Calculated properties

Q: What does DFT-r2SCAN give for hexagonal YNiBi in P6_3mc, hexagonal?
A: The lightness (L*) is 76, the redness (a*) is 1, the CIE b* is 5 and the CIELAB chroma C* is 6.

Q: What does DFT-HSE06 give for triclinic C16H9ClO4 in P-1, triclinic?
A: The calculated minimum direct band gap is 3.70 eV and the calculated band gap with SOC is 3.70 eV.

Q: What does DFT-r2SCAN give for ScAuAl in Pnma?
A: The number of electrons in occupied 3d states per Sc atom is 1.8, the DOS-weighted average of E − E_F over occupied Sc 3d states is -2.02 eV, the number of electrons in occupied 5d states per Au atom is 9.5, the DOS-weighted average of E − E_F over occupied Au 5d states is -5.68 eV, the number of electrons in occupied 3p states per Al atom is 2.7 and the DOS-weighted average of E − E_F over occupied Al 3p states is -3.03 eV.

Task: estimate the DFT-r2SCAN result for orthorhombic Sc3Zn3In2 in Cmcm, orthorhombic.
Answer: total magnetic moment per atom 0.07 μB/atom

Task: estimate the DFT-r2SCAN result for cubic Pd6PtAg in Fm-3m, cubic.
Answer: imaginary part of the interband dielectric function at 3 eV 8.9 and imaginary part of the interband dielectric function at 5 eV 5.0

Task: estimate the DFT-r2SCAN result for monoclinic CaP2S6 in C2/c, monoclinic.
Answer: average volume per atom 23.8 Å^3/atom

Q: What does r²SCAN+rVV10 give for monoclinic Cs3Rb2BaI6 in C2/m, monoclinic?
A: The distance between the nearest barium and iodine atoms is 3.50 Å, the distance between the nearest rubidium and iodine atoms is 3.61 Å and the distance between the nearest cesium and iodine atoms is 3.77 Å.

Q: What does DFT-r2SCAN give for SrPd2Zn9 in I41/amd?
A: The product of resistivity and electron mean free path along the least favourable axis is 16.6 ×10⁻¹⁶ Ω m².

Q: What does DFT-r2SCAN give for La2Co2Ge2C in C2/m?
A: The La 5d PDOS at E_F (states/eV/La atom) is 0.46, the La 4f PDOS at E_F (states/eV/La atom) is 0.087, the Co 3d PDOS at E_F (states/eV/Co atom) is 0.67, the Ge 4s PDOS at E_F (states/eV/Ge atom) is 0.018, the Ge 4p PDOS at E_F (states/eV/Ge atom) is 0.29 and the C 2p PDOS at E_F (states/eV/C atom) is 0.18.

Task: estimate the r²SCAN+rVV10 result for triclinic C9H11CdClN6O in P-1, triclinic.
Answer: elastic tensor component C44 7.3 GPa, elastic tensor component C55 10.2 GPa, elastic tensor component C66 5.2 GPa, elastic tensor component C14 3.2 GPa, elastic tensor component C15 3.3 GPa and elastic tensor component C16 3.3 GPa

Task: estimate the DFT-r2SCAN result for orthorhombic Li2Si3O7 in Pbcm, orthorhombic.
Answer: modulus of rigidity 46.1 GPa, modulus of elasticity in tension 115 GPa, ν 0.24, crystallographic density D_x 2.44 g/cm³, bulk modulus under hydrostatic loading 73.9 GPa and A_U 0.37

Task: estimate the DFT-r2SCAN result for monoclinic Ra2Cu2O3 in C2/m, monoclinic.
Answer: Ra-site V_zz 37.0 ×10²¹ V/m², asymmetry parameter of the electric field gradient at Ra 0.12, Cu-site V_zz -9.56 ×10²¹ V/m², asymmetry parameter of the electric field gradient at Cu 0.13, Cu NQCC (absolute value) 50.9 MHz and highest NQR transition frequency for Cu 25.5 MHz